First-principles data

[rev-vdW-DF2] α-cristobalite SiO2(101) surface with 4.9 single silanol groups per nm², band of the bend of CH bonded to two C and Ru (the 2nd highest in wavenumber of 5 such; one mode per cell) at the reacting site before the step O-Ru(C5H5)* + HCOOH → O-Ru(O2CH)* + CpH (earlier: RuCp2 binds at O-H and loses Cp as CpH), simulation cell of 1.6 nm² (remark: such values missed their lab check in r2SCAN+rVV10): ν̃_harm = 1223 1/cm
[harmonic transition-state theory on r2SCAN+rVV10//rev-vdW-DF2] reaction Cu(hfac)2* + O* → Cu(hfac)* + CF3C(O)2CHC(CF3)O* on Cu(111), hfac: hexafluoroacetylacetonate (remark: the same calculation in rev-vdW-DF2 missed its lab check on barriers; only an estimate, as no saddle converged): base-10 logarithm of the per-site forward rate constant in s⁻¹ at 200 °C and unit coverages = 6.5, base-10 logarithm of the per-site forward rate constant in s⁻¹ at 300 °C and unit coverages = 7.5, base-10 logarithm of the per-site forward rate constant in s⁻¹ at 400 °C and unit coverages = 8.1, log10 of the backward rate constant in site⁻¹ s⁻¹ at 300 °C and unit coverages = 6.7
[ωB97X-D3(BJ)] transition state of the gas-phase abstraction Ru(CH3)Cp(CO)2 + NH2 → Ru(CH2)Cp(CO)2 + NH3, on the doublet potential energy surface: imaginary frequency ν‡ (absolute value) = 1628 1/cm, q_Hirshfeld (first reactant fragment) = 0.09 e, total spin population on the atoms of the first reactant = 0.47
[PBE0-D3(BJ) on r2SCAN+rVV10 geometries] In2O3 glass, reaction In-O + HBr → In-Br + H-O of one molecule with one In-O bond, one representative scissile bond (2.23 Å), attacked In centre bound to 6 O, leaving-group O bound to 4 In at 101°, 103° and 114° to the scissile bond (remark: the same calculation in r2SCAN+rVV10 missed its lab check on reaction energies; a learned potential made the glass; other bonds change too; the search is unsure in glasses with a metal; the molecule falls apart with no barrier; the attacked bond doesn't fully break; the gap nearly closes, so one determinant may be unreliable): reaction energy relative to the gas-phase molecule and the pristine glass (negative = exothermic) = 1.04 eV
[harmonic transition-state theory on rev-vdW-DF2] (CH3)2NNH2* → N(CH3)2* + NH2* on the Ru(0001) surface with 1.9 (Cp) nm⁻² preadsorbed, A = 1.59 nm² (remark: this method missed its lab check on clean surfaces' barriers; may be too fast, as any rise to the separated fragments isn't counted): log10 k_fwd (s⁻¹) at 200 °C = 9.8, log10 k_fwd (s⁻¹) at 300 °C = 10.4, log10 k_fwd (s⁻¹) at 400 °C = 10.8
[HSE06 (relaxed in HSE06)] oxygen interstitial (O_i) in low-density amorphous InGaZnO4, density 5.53 g/cc, at a site where it rests at charge 0 as a peroxide ion, with O bonded to Zn at 1.89 Å, In at 2.10 Å, and O bonded to Ga at 1.88 Å, Zn at 2.13 Å (remark: a learned potential made the glass; not checked against measurements, and a related check on crystals missed; one site in one model): effective Hubbard correlation energy U of the defect = -0.18 eV
[r2SCAN ΔSCF on r2SCAN+rVV10 geometries] amorphous Al2O3 surface at a coverage of 7.2 OH per nm², surface O atom (bonded to 2 Al; 4.9 Å below the adsorbate-free surface's top heavy atom) beside reacted Mo(NtBu)2(NMe2)2 (turned into C12H31MoN4 (with H from the slab, on O)), coverage = 0.45/nm2 (remark: its lab check passed, but had no case like this; one small patch, and a learned potential made the glass; the surface is metastable, as it has a lower form; other products may be lower): BE(O 1s) relative to E_vac of the surface prior to adsorption (single-line experimental calibration) = 534.60 eV, XPS chemical shift of O 1s from the substrate component = -1.43 eV, O 1s CLS in the initial-state approximation, relative to the substrate peak = -1.31 eV, final-state contribution to the O 1s core-level shift relative to the substrate peak = -0.12 eV
[r2SCAN on HSE06 geometries] zinc-blende gallium arsenide (F-43m, cubic), silicon–vacancy complex (SiAs–VGa), charge -1, spin 1/2, about Cs symmetry, nucleus: Si with 3 Ga at 2.40 Å, part of the defect, 4.15 Å from the atom with the most spin (remark: this charge is never the stable one): spin-up minus spin-down electron count in the atom's Voronoi cell = -0.001 electrons